| formula | space group | system | theory | result |
|---|---|---|---|---|
| NbWCo3Ni3 | Amm2 | - | HSE06 hybrid DFT | average DOS within approximately ±0.4 eV of the Fermi level 0.363 states/eV per atom |
| Ga<sub>2</sub>MgTi | P4/mmm | - | r2SCAN+D3(BJ)-ATM | average DOS within approximately ±0.4 eV of the Fermi level 0.386 states/eV per atom |
| HfGa2-type Al<sub>2</sub>Ti | - | substitutional molybdenum impurity at the aluminum site (next to 8 Al and 4 Ti), 1 in 16 | HLE17 | average DOS within approximately ±0.4 eV of the Fermi level 0.535 states/eV per atom |
| Ga<sub>4</sub>Rh<sub>5</sub>Ta | P4/mmm | substitutional cadmium impurity at the gallium site (site 2 of 2), 1 in 16 | DFT (PBEsol) | average DOS within approximately ±0.4 eV of the Fermi level 0.372 states/eV per atom |
| AuGe<sub>3</sub>Sr<sub>2</sub>Zn<sub>4</sub> | C222 | - | HISS | average DOS within approximately ±0.4 eV of the Fermi level 0.230 states/eV per atom |
| Si<sub>6</sub>TaTi<sub>2</sub> | C222 | substitutional niobium impurity at the tantalum site, 1 in 4 | N12 | average DOS within approximately ±0.4 eV of the Fermi level 0.330 states/eV per atom |
| MgLaSn | P-62m | Zr substituting for La, 1 in 9 | r2SCAN meta-GGA | average DOS within approximately ±0.4 eV of the Fermi level 0.719 states/eV per atom |
| Al<sub>2</sub>Co<sub>2</sub>Cu | R-3m | neutral missing aluminum atom, 35-atom cell | r2SCAN meta-GGA | average DOS within approximately ±0.4 eV of the Fermi level 0.616 states/eV per atom; spin polarization ratio near the Fermi energy -41.30 %; M<sub>tot</sub> per cell 20.93 Bohr magnetons; largest single-site spin moment (m<sub>max</sub>) 1.726 Bohr magnetons |
| Ta3Ru | P4/mmm | Au substituting for Ru, 1 in 8 | r2SCAN meta-GGA | average DOS within approximately ±0.4 eV of the Fermi level 0.559 states/eV per atom |
| AsSb<sub>2</sub>Te<sub>3</sub>Y<sub>6</sub> | P-1 | - | DFT (PBEsol) | average DOS within approximately ±0.4 eV of the Fermi level 0.358 states/eV per atom |
| hexagonal Si<sub>3</sub>Ti<sub>5</sub> | - | - | r2SCAN+SOC | average DOS within approximately ±0.4 eV of the Fermi level 0.639 states/eV per atom |
| Hf4Cr3C2N5 | R3m | - | DFT (PBEsol) | average DOS within approximately ±0.4 eV of the Fermi level 0.408 states/eV per atom; spin polarization ratio near the Fermi energy 24.95 %; largest single-site spin moment (m<sub>max</sub>) 1.892 Bohr magnetons |
| LaNi<sub>4</sub>Zn<sub>8</sub> | C2/m | substitutional magnesium impurity at the zinc site (10-fold site), 1 in 16 | BEEF-vdW | average DOS within approximately ±0.4 eV of the Fermi level 0.584 states/eV per atom |
| Au<sub>2</sub>Ba<sub>5</sub>Ga | Fmmm | substitutional copper impurity at the gold site, 1 in 8 | r2SCAN meta-GGA | average DOS within approximately ±0.4 eV of the Fermi level 0.972 states/eV per atom |
| ordered Ta<sub>0.875</sub>Nb<sub>0.125</sub> | I4/mmm | substitutional zirconium impurity at the tantalum site (site 1 of 3), 14.3% Zr | TM | average DOS within approximately ±0.4 eV of the Fermi level 1.412 states/eV per atom |
| Ba<sub>4</sub>In<sub>2</sub>Zn | I4/mmm | substitutional magnesium impurity at the zinc site, 1 in 4 | r2SCAN+SOC | average DOS within approximately ±0.4 eV of the Fermi level 0.897 states/eV per atom |